Simulation summary

| compound | symmetry | system | theory | remark | substitution energy [eV] |
|---|---|---|---|---|---|
| W2C | Pbcn, orthorhombic | vanadium replacing tungsten, substituted fraction x = 1/16 | r2SCAN+rVV10 | - | -1.16 |
| WFe2Ni | P4/mmm | Al substituting for Fe, 1 in 16 | r2SCAN+rVV10 | doubtful: it includes the strain energy of another functional's geometry | -0.03 |
| ordered Mg1.5Zn0.5SnO3 | Pm, monoclinic | nitrogen replacing oxygen (next to 1 Mg and 3 Sn), substituted fraction x = 1/24 | DFT (LDA) | doubtful: it includes the strain energy of another functional's geometry | 3.89 |
| rock salt ZrC | - | manganese replacing zirconium, substituted fraction x = 1/16 | OFR2 | - | 3.71 |
| ordered Mg0.75Zn0.25O | P-43m, cubic | chlorine replacing oxygen, substituted fraction x = 1/16 | DFT-PBEsol | - | 3.48 |
| ordered Hf0.5Zr1.5Pd | P4mm, tetragonal | zinc replacing palladium (next to 8 Zr), substituted fraction x = 1/8 | PET-OMAD-S (machine-learned potential) | - | 0.91 |
| Bi5SbSe2Te7 | P1 | Br substituting for Se (next to 6 Bi), 1 in 4 | r2SCAN+D3(BJ) | doubtful | 0.01 |
| Ca2AuCu | P4/mmm, tetragonal | zinc replacing copper, substituted fraction x = 1/8 | r2SCAN+SOC | doubtful: it includes the strain energy of another functional's geometry | -0.43 |
| SrNi2ZnF8 | Cmmm, orthorhombic | hydrogen replacing fluorine (next to 2 Ni and 1 Zn), substituted fraction x = 1/32 | r2SCAN+rVV10 | - | 4.41 |
| ordered Sn0.125Ge0.4375Si0.4375 | Pm, monoclinic | lead replacing tin (next to 3 Ge and 1 Si), substituted fraction x = 1/4 | r2SCAN+SOC | - | 0.63 |
| ZB InP | - | tantalum replacing indium, substituted fraction x = 1/16 | DFT-r2SCAN | - | 1.42 |
| PtSi2 | Pnnm, orthorhombic | iridium replacing platinum, substituted fraction x = 1/8 | optB88-vdW | doubtful: it includes the strain energy of another functional's geometry | 0.02 |